First-principles data

tetragonal (P42/nmc) Hf0.5Zr0.5O2 with Gd on 6.25% of the cation sites and F on 3.12% of the anion sites, stress-free, one quasi-random Hf15Zr15Gd2O62F2 cell by r²SCAN+rVV10 (remark: not checked against measurements) => K_VRH 190 GPa, isotropic aggregate shear modulus, (GV + GR)/2 59 GPa
tetragonal BaNb₇O₉ [P4/mmm, No. 123], geometry optimized at the r²SCAN level by DFT-HSE06 => mean Fermi velocity vF 5.72 ×10⁵ m/s
orthorhombic Pca2_1 ZrO₂ with La and Ti on 6.25% and 3.12% of the cation sites and compensating V_O on 1.56% of the O sites, no applied stress, one quasirandom Zr₂₉La₂TiO₆₃ supercell, single-domain homogeneous reversal by way of the T phase (P4_2/nmc) by r²SCAN+rVV10 (remark: not checked against measurements) => barrier height for polarization switching 23.0 meV per formula unit, total energy change on polarization reversal with the dopant configuration frozen 4.5 meV per formula unit, spontaneous polarization Ps (half the switched charge along c) 46.8 μC/cm2
pristine monoclinic ZrO₂(1̄11), C atom (in C3H9Si; bonded to 3 H and Si; one of 3 alike) of reacted SiHMe3 (split into C3H9Si (on O) and H (on Zr)), adsorption density 0.75 nm⁻² by r²SCAN+rVV10 (remark: other products may be lower) => d_min(C–H) 1.09 angstrom, d_max(C–H) 1.10 angstrom, d(C–Si) 1.87 angstrom, vertical position with respect to the top non-H surface atom prior to adsorption 1.9 angstrom
the reaction Hhfac* → hfac* + H* on Ir(111), Hhfac: hexafluoroacetylacetone (enol), hfac: hexafluoroacetylacetonate by rev-vdW-DF2 (remark: not checked against measurements) => ΔE of reaction with adsorbates at infinite separation 0.03 eV
α-gallium oxide, Nᵢ center by DD-RSH-CAM (remark: a lower state may be missing; a further charge may be stable; this method missed its lab check) => most positive stable charge state 5 e
one Cu atom filling a single Al vacancy 4.2 Å beneath the Al/Ru-terminated (110) facet of RuAl by r²SCAN+rVV10 on rescaled rev-vdW-DF2 geometries (remark: the same calculation in rev-vdW-DF2 missed its lab check on pure metals; the slab may have a lower magnetic state) => energy to replace one aluminum atom with copper using the elemental solids as reservoirs 2.34 eV
an isolated pair of neutral Ti and Ag atoms, lowest electronic state found, relative to the separate atoms by scalar-relativistic CCSD(T) (remark: not checked against measurements) => interaction energy at a separation of 1.3 Å 34.04 eV, interaction energy at a separation of 1.4 Å 21.97 eV, interaction energy at a separation of 1.5 Å 14.22 eV, interaction energy at a separation of 1.6 Å 9.213 eV, interaction energy at a separation of 1.8 Å 3.640 eV, interaction energy at a separation of 2 Å 0.893 eV
amorphous InGaZnO4 (cooled at 3 K/ps), O atom (of a hydroxyl; neighbours Ga at 2.04 Å (which has 5 O), Zn at 2.16 Å (5 O), In at 2.18 Å (6 O); H at 1.001 Å; 1.0 Å from the defect) at interstitial H (charge +1; as a hydroxyl; nearest metals Zn at 2.3 Å, Ga at 2.4 Å, Zn at 2.4 Å, In at 2.6 Å and Zn at 2.7 Å) by r²SCAN ΔSCF (remark: a learned potential made the glass; without the cell's charged background, about 0.2 eV higher per unit of positive charge) => ΔEB(O 1s) with respect to the pristine-film O average 0.85 eV
V_In–2H complex near the interface of a-HfO₂ on a-In₃GaZn₂O₈, 3.2 Å into the a-In₃GaZn₂O₈ from interface 1 by DFT-HSE06 (remark: one site in one model; the glass itself may hold the carrier; the passivant doesn't stay bonded at the defect; this method missed its lab check) => trap energy ET − EV for the +1/-1 transition, with respect to the a-In₃GaZn₂O₈ valence band 0.90 eV
bare Mo(110), surface Mo atom (bonded to 10 Mo, and to Cl of the adsorbate; 0.1 Å above the adsorbate-free surface's top heavy atom; one of 8 alike) beside the adsorbed product of the step TiCl2* → TiCl* + Cl* (earlier: TiCl4 dissociates at its bond to Cl, then the fragment gives Cl to the face), coverage 0.89 per nm² by PBEsol ΔSCF on r²SCAN+rVV10 geometries (remark: its lab check passed, but had no case like this; the product may have lower forms) => Mo 3d5/2 binding energy (referenced to the Fermi level, calibrated to one measured line) 227.76 eV, Mo 3d5/2 chemical shift referenced to the substrate's own Mo 3d5/2 line -0.13 eV
TiO₂ in the rutile structure with Gd on 1 of the Ti sites and H on 1 of the interstitial sites in 8 formula units, minimum-energy configuration among those examined, no residual stress, sp. gr. P1, rutile parent-cell axes (a ≤ b) by PBEsol on r²SCAN+rVV10 geometries (remark: this method missed its lab check) => optical relative permittivity parallel to a 6.18, ion-clamped dielectric constant along b 6.18, optical-frequency dielectric constant for E ∥ c 6.99
gaseous SI2, name: sulfur diiodide by binary-encounter-Bethe (BEB) theory on Hartree-Fock orbitals with an ωB97M-V threshold (remark: not checked against measurements) => total ionisation cross section σ_ion for 70 eV electrons 13.6 Å², total ionisation cross section σ_ion for 100 eV electrons 12.4 Å², total ionisation cross section σ_ion for 200 eV electrons 9.04 Å², total ionisation cross section σ_ion for 500 eV electrons 4.95 Å², total ionisation cross section σ_ion for 1000 eV electrons 2.91 Å²
gas-phase dissociative ionization e⁻ + ZnMe2(NCMe) → ZnMe(NCMe) + CH3⁺ + 2 e⁻, NCMe: acetonitrile by r²SCAN-D4//ωB97X-D3(BJ) (remark: not checked against measurements) => thermodynamic threshold (T = 0 K) 12.91 eV
cubic Zr₃Al [Pm3̄m, No. 221], exchange of a host Zr atom with a neighboring Zr vacancy, jump distance 3.1 Å, fractional displacement (0.5, 0, 0.5) by PBEsol + a wind-force scattering model (remark: the same calculation in r2SCAN missed its lab check; its sign is often wrong in transition metals) => electromigration wind-force coefficient K, Z*_wind × ρ, with j parallel to the jump vector (negative = force in the direction of electron flow) 210 micro-ohm cm
4H-SiC [P63mc], B on C's site next to F on C's site, 4H polytype, charge +2, on the C site with 4 Si at 1.89 Å and the C site with 4 Si at 1.88 to 1.90 Å, atom: B with 4 Si at 1.84 to 1.97 Å, part of the defect by PBEsol ΔSCF on r²SCAN geometries (remark: such values missed their lab check, which had only other elements) => B 1s BE shift referenced to the boron-on-silicon defect with charge -1 -2.08 eV
gas-phase dissociative ionization e⁻ + BCl2(SMe) → BCl2 + SMe⁺ + 2 e⁻ by B2GP-PLYP-D3(BJ)//ωB97X-D3(BJ) (remark: not checked against measurements) => thermodynamic threshold (T = 0 K) 13.52 eV
Si(nPr)Cl3 adsorbed on bare monoclinic WO3(001), coverage 0.92 per nm², reacted: split into SiC3H7Cl2 (on O and W) and Cl (on W), 1 Si-Cl bond opened by RPBE-D3//r²SCAN+rVV10 (remark: not checked against measurements; other products may be lower) => reactive adsorption energy from the gas (negative if exothermic) -0.45 eV
tetragonal titanium trialuminide (TiAl₃) [I4/mmm, No. 139], gold diffusion via vacancies, substitutional on the Al site, paired with V_Al by DFT-r2SCAN => net atomic charge of Au from Bader analysis, lowest-energy state -2.59 e, magnetic moment of Au in the lowest-energy state 0.01 μB, ground-state relaxation volume -1.1 Å3, minimum Au-Al distance in the ground state 2.68 angstrom, minimum Au-Ti distance in the ground state 2.81 angstrom
gas-phase dissociative electron attachment e⁻ + SiMe2(NH2)2 → SiMe(NH2)2⁻ + CH3 by r²SCAN-D4//ωB97X-D3(BJ) (remark: not checked against measurements) => thermodynamic threshold (T = 0 K) 3.06 eV
SiFN(CH₃)₂_ad → SiN(CH₃)₂_ad + F_ad on IrSi (011) (Si-terminated, axes b < a < c) by rev-vdW-DF2 => r(Si···F) of the scissile bond in the transition structure 1.97 angstrom, magnitude of the TS imaginary frequency with the slab atoms held fixed 33 cm^-1, net adsorbate charge at the transition state from Bader analysis 0.42 e, ZPE difference between transition state and initial state -0.05 eV
reaction Al(CH3CH(CH2)CH3)2(CH3O)* → Al(CH3CH(CH2)CH3)2* + CH3O* on Al-terminated Al3Ta(110) by harmonic transition-state theory on optB88-vdW//rev-vdW-DF2 (remark: the same calculation in rev-vdW-DF2 missed its lab check on barriers; a bond is so stretched that an adsorbate may be little more than its pieces) => log10 of the forward rate constant in s⁻¹ at 200 °C 3.6, log10 of the forward rate constant in s⁻¹ at 300 °C 5.2, log10 of the forward rate constant in s⁻¹ at 400 °C 6.3
aqueous reaction Ge(OH)₃-OH + H₃PO₄ (Ge-O bond cleavage), 3 additional explicit water molecules, 1 M etchant, associative mechanism by LC-ωPBE-D3(BJ)/SMD//B3LYP-D4 (remark: this method missed its lab check) => reactant-complex free energy at 25 °C, referenced to the free reactants 16.7 kJ mol⁻¹, first transition-state free energy with respect to infinitely separated reactants (germanium–oxygen bond formation and hydrogen transfer, 25 °C) 39.6 kJ mol⁻¹, G_rel of the 1st intermediate (adduct, T = 25 °C, referenced to separated reactants) 34.1 kJ mol⁻¹, G(INT2, adduct) − G(separated reactants) at 25 °C 31.6 kJ mol⁻¹, Gibbs free energy of TS2 (Ge–O bond cleavage) relative to the separated reactants at 25 °C 33.1 kJ mol⁻¹, relative Gibbs energy of the post-reaction complex (25 °C, separated reactants as zero) 15.1 kJ mol⁻¹
bixbyite indium oxide [Ia3̄, No. 206], Bᵢ diffusion, path: the lowest for long-range travel, charge +3 by DFT-r2SCAN (remark: a rival form or path lies close; not checked against measurements) => lowest principal value of the migration dipole tensor, P_saddle − ⟨P_ground⟩ with the ground state averaged over its orientations (positive when it dilates the lattice) -10.7 eV, ΔP2 (ΔP1 ≤ ΔP2 ≤ ΔP3), principal values of the saddle-point elastic dipole minus the orientation-averaged ground-state dipole, positive = expansive 0.0 eV, largest principal value of the saddle-point elastic dipole tensor relative to the orientationally averaged ground-state dipole tensor (positive for lattice expansion) 5.0 eV